First-principles data

We ran SCAN on TaNbMo2 (P2/m) (remark: doubtful: it includes the strain energy of another functional's geometry) and found that its formation enthalpy is -0.10 eV/atom. When ClSeZn (No. 11) is calculated with r2SCAN+D3(BJ), the formation enthalpy is -0.83 eV/atom. We ran DFT-PBE on C2Ge2Pb3Sn (No. 156) and found that its formation enthalpy is 0.83 eV/atom. We ran DFT (LDA) on S4VW (No. 187) (remark: doubtful: it includes the strain energy of another functional's geometry) and found that its formation enthalpy is -1.04 eV/atom. We ran DFT-PBEsol on TaNbN2 (P-6m2) (P-6m2 order with 62% unlike pairs) and found that its formation enthalpy is -1.37 eV/atom. When Cu3F12K4Mn (No. 65) is calculated with PBE+U, the formation enthalpy is -2.54 eV/atom. We ran DFT (LDA) on GeIn2MgO6 (No. 187) and found that its formation enthalpy is -2.06 eV/atom. When Cu2IrNi (No. 8) is calculated with DFT-PBE (remark: doubtful: it includes the strain energy of another functional's geometry), the formation enthalpy is 0.10 eV/atom. When Hf2WTiO8 (Pm) is calculated with revPBE (remark: doubtful: it includes the strain energy of another functional's geometry), the formation enthalpy is -2.77 eV/atom. We ran SevenNet-l3i5 (machine-learned potential) on ErAgOS (I-4m2) and found that its formation enthalpy is -1.53 eV/atom. When ordered In1.5Ga0.5O3 (No. 146) is calculated with DFT-PBEsol, the formation enthalpy is -1.71 eV/atom. We ran DFT-PBEsol on ordered Ta0.5Nb0.5P (No. 7) (ordering with Pc symmetry, 38% of pairs unlike) and found that its formation enthalpy is -1.07 eV/atom. We ran DFT-PBEsol on GeHf2O8Si (No. 82) and found that its formation enthalpy is -2.96 eV/atom. We ran MACE-MPA-0 (machine-learned potential) on AlAuO4Zn (No. 160) and found that its formation enthalpy is -1.47 eV/atom. When CoFeIrSi (No. 216) is calculated with DFT (LDA), the formation enthalpy is -0.29 eV/atom. We ran DFT (LDA) on Cd3HgZn2Se6 (Cm) (remark: doubtful: it includes the strain energy of another functional's geometry) and found that its formation enthalpy is -0.49 eV/atom. We ran PBE+U on CaCr2P2O10 (Fddd) and found that its formation enthalpy is -2.61 eV/atom. When NbO5Ta (No. 107) is calculated with PW91, the formation enthalpy is -2.71 eV/atom. When ordered Zr0.5Ti0.5Cu (No. 99) is calculated with DFT-PBEsol, the formation enthalpy is -0.07 eV/atom. When Al2AsIn2P3 (No. 160) is calculated with DFT-r2SCAN, the formation enthalpy is -0.51 eV/atom. We ran PET-OMat-S (machine-learned potential) on ordered Ga0.5Al0.5N (No. 31) and found that its formation enthalpy is -0.99 eV/atom. We ran LAK on HfZrO4 (Cmmm) (remark: doubtful: it includes the strain energy of another functional's geometry) and found that its formation enthalpy is -3.86 eV/atom. We ran DFT-PBEsol on AlInS3 (No. 12) and found that its formation enthalpy is -0.80 eV/atom. We ran SevenNet-0 (machine-learned potential) on Nd2S2Te (P-3m1) and found that its formation enthalpy is -1.90 eV/atom. We ran DFT (LDA) on ordered In0.6Ga0.4Sb (No. 160) and found that its formation enthalpy is -0.10 eV/atom. When C5MoTa3V (No. 160) is calculated with DFT-PBE, the formation enthalpy is -0.45 eV/atom. When O5Sc2Sn (No. 63) is calculated with SevenNet-0 (machine-learned potential), the formation enthalpy is -2.87 eV/atom. When AuCoP2Ti2 (No. 31) is calculated with r2SCAN+rVV10 (remark: doubtful: it includes the strain energy of another functional's geometry), the formation enthalpy is -0.70 eV/atom. When HfN3NbTi (No. 44) is calculated with PET-MAD-S 1.6 (machine-learned potential), the formation enthalpy is -1.69 eV/atom. When MoN3Zr2 (No. 71) is calculated with DFT-PBEsol (remark: doubtful: it includes the strain energy of another functional's geometry), the formation enthalpy is -1.62 eV/atom. We ran DFT-PBEsol on Cu4GaIn3O8 (No. 12) and found that its formation enthalpy is -1.23 eV/atom. We ran DFT-PBE on In3LiPt2 (No. 160) and found that its formation enthalpy is -0.48 eV/atom.